amorphous In-Ga-Zn oxide (In:Ga:Zn = 3:1:2), In atom (neighbours O at 2.09, 2.17, 2.25 and 2.31 Å; H at 2.09 Å; nearest metal In at 2.94 Å; 1.97 Å from the defect) with the most spin in its sphere at an O vacancy holding one H (charge 0; as H on metal; the missing O was bonded to 3 In and 1 Ga; nearest metals In at 2.0 Å, Ga at 2.1 Å, In at 2.2 Å, In at 2.3 Å and Zn at 3.2 Å) | HSE06 on r²SCAN geometries (remark: not checked against measurements; a learned potential made the glass; it may ionize in a larger cell; this method's Ga and In couplings were 30 to 70% too small in two measured radicals; the isotropic part lacks core polarization; this form is never the stable one in HSE06) | isotropic ¹¹⁵In HFCC 2465 MHz | principal hyperfine parameter A_ii of ¹¹⁵In (smallest in magnitude) 2400 MHz | principal ¹¹⁵In hyperfine coupling constant of intermediate magnitude 2402 MHz | principal hyperfine parameter A_ii of ¹¹⁵In (largest in magnitude) 2592 MHz
amorphous In-Ga mixed oxide with a molar In-to-Ga ratio of 2:1, In atom (neighbours O at 2.09, 2.10, 2.11, 2.17 and 2.21 Å; nearest metal Ga at 3.07 Å; 2.34 Å from the defect) at an O vacancy (charge +1; the missing O was bonded to 4 In; nearest metals In at 1.9 Å, In at 2.1 Å, In at 2.3 Å, In at 2.5 Å and Ga at 3.4 Å) | HSE06 on r²SCAN geometries (remark: not checked against measurements; a learned potential made the glass; it may ionize in a larger cell; this method's Ga and In couplings were 30 to 70% too small in two measured radicals; the isotropic part lacks core polarization; this form is never the stable one in HSE06) | isotropic ¹¹⁵In HFCC 319 MHz | principal hyperfine parameter A_ii of ¹¹⁵In (smallest in magnitude) 307 MHz | principal ¹¹⁵In hyperfine coupling constant of intermediate magnitude 309 MHz | principal hyperfine parameter A_ii of ¹¹⁵In (largest in magnitude) 340 MHz
low-density a-InGaZnO4 (ρ = 4.75 g/cm³), In atom (neighbours O at 2.09, 2.17, 2.19, 2.32, 2.34 and 2.38 Å; nearest metal Ga at 2.99 Å; 5.09 Å from the defect) at an O vacancy holding one H (charge 0; as H on metal; the missing O was bonded to 2 In and 1 Zn; nearest metals Zn at 1.7 Å, In at 2.3 Å, In at 2.4 Å, Ga at 3.2 Å and Ga at 3.7 Å) | LAK on r²SCAN geometries (remark: not checked against measurements; a learned potential made the glass; the isotropic part lacks core polarization; this form is never the stable one in HSE06) | isotropic ¹¹⁵In HFCC 128 MHz | principal hyperfine parameter A_ii of ¹¹⁵In (smallest in magnitude) 123 MHz | principal ¹¹⁵In hyperfine coupling constant of intermediate magnitude 123 MHz | principal hyperfine parameter A_ii of ¹¹⁵In (largest in magnitude) 137 MHz
amorphous InGaZnO_x (In/Ga/Zn molar ratio 1/1/2), In atom (neighbours O at 2.11, 2.12, 2.13, 2.16 and 2.21 Å; nearest metal Zn at 3.06 Å; 3.95 Å from the defect) at an O vacancy (charge +1; the missing O was bonded to 1 In and 2 Zn; nearest metals Zn at 1.7 Å, Zn at 2.2 Å, In at 2.2 Å, Zn at 2.8 Å and In at 3.2 Å) | r2SCAN meta-GGA (remark: not checked against measurements; a learned potential made the glass; it may ionize in a larger cell; this method's Ga and In couplings were 30 to 70% too small in two measured radicals; the isotropic part lacks core polarization; this form is never the stable one in HSE06) | isotropic ¹¹⁵In HFCC 118 MHz | principal hyperfine parameter A_ii of ¹¹⁵In (smallest in magnitude) 117 MHz | principal ¹¹⁵In hyperfine coupling constant of intermediate magnitude 118 MHz | principal hyperfine parameter A_ii of ¹¹⁵In (largest in magnitude) 119 MHz
amorphous InGaZnO_x (In/Ga/Zn molar ratio 1/2/1), In atom (neighbours O at 2.18, 2.19, 2.20, 2.21, 2.24 and 2.27 Å; nearest metal Ga at 2.98 Å; 5.17 Å from the defect) at an O vacancy (charge +1; the missing O was bonded to 1 In and 2 Ga; nearest metals Ga at 1.8 Å, Ga at 2.3 Å, In at 3.3 Å, In at 3.3 Å and Ga at 3.5 Å) | r2SCAN meta-GGA (remark: not checked against measurements; a learned potential made the glass; this method's Ga and In couplings were 30 to 70% too small in two measured radicals; the isotropic part lacks core polarization; this form is never the stable one in HSE06) | isotropic ¹¹⁵In HFCC 51.8 MHz | principal hyperfine parameter A_ii of ¹¹⁵In (smallest in magnitude) 50.9 MHz | principal ¹¹⁵In hyperfine coupling constant of intermediate magnitude 51.1 MHz | principal hyperfine parameter A_ii of ¹¹⁵In (largest in magnitude) 53.3 MHz
amorphous In-Zn mixed oxide with a molar In-to-Zn ratio of 5:1, In atom (neighbours O at 2.13, 2.19, 2.20, 2.23 and 2.32 Å; nearest metal In at 3.06 Å; 1.85 Å from the defect) with the most spin in its sphere at an O vacancy (charge +1; the missing O was bonded to 3 In; nearest metals In at 1.9 Å, In at 2.0 Å, In at 2.1 Å, In at 3.5 Å and In at 3.8 Å) | LAK on r²SCAN geometries (remark: not checked against measurements; a learned potential made the glass; it may ionize in a larger cell; the isotropic part lacks core polarization; this form is never the stable one in HSE06) | isotropic ¹¹⁵In HFCC 1298 MHz | principal hyperfine parameter A_ii of ¹¹⁵In (smallest in magnitude) 1252 MHz | principal ¹¹⁵In hyperfine coupling constant of intermediate magnitude 1254 MHz | principal hyperfine parameter A_ii of ¹¹⁵In (largest in magnitude) 1386 MHz
amorphous In-Ga oxide (In:Ga = 1:1), In atom (neighbours O at 2.05, 2.09, 2.13, 2.18 and 2.20 Å; nearest metal In at 3.35 Å; 4.28 Å from the defect) at an O vacancy (charge +1; the missing O was bonded to 3 Ga; nearest metals Ga at 2.0 Å, Ga at 2.0 Å, Ga at 2.4 Å, In at 3.4 Å and Ga at 3.7 Å) | LAK on r²SCAN geometries (remark: not checked against measurements; a learned potential made the glass; it may ionize in a larger cell; the isotropic part lacks core polarization; this form is never the stable one in HSE06) | isotropic ¹¹⁵In HFCC 52.6 MHz | principal hyperfine parameter A_ii of ¹¹⁵In (smallest in magnitude) 52.0 MHz | principal ¹¹⁵In hyperfine coupling constant of intermediate magnitude 52.1 MHz | principal hyperfine parameter A_ii of ¹¹⁵In (largest in magnitude) 53.6 MHz
amorphous InGaZnO_x (In/Ga/Zn molar ratio 5/1/3), In atom (neighbours O at 2.10, 2.18, 2.19, 2.20, 2.24 and 2.35 Å; nearest metal In at 3.12 Å; 2.69 Å from the defect) at interstitial H (charge 0; as H on metal; nearest metals Zn at 1.8 Å, In at 2.0 Å, In at 2.7 Å, Zn at 2.9 Å and Zn at 3.6 Å) | HSE06 on r²SCAN geometries (remark: a learned potential made the glass; the structure isn't a minimum in HSE06; this method's Ga and In couplings were 30 to 70% too small in two measured radicals; the isotropic part lacks core polarization; this form is never the stable one in HSE06) | isotropic ¹¹⁵In HFCC -59.5 MHz | principal hyperfine parameter A_ii of ¹¹⁵In (smallest in magnitude) -58.1 MHz | principal ¹¹⁵In hyperfine coupling constant of intermediate magnitude -59.5 MHz | principal hyperfine parameter A_ii of ¹¹⁵In (largest in magnitude) -60.9 MHz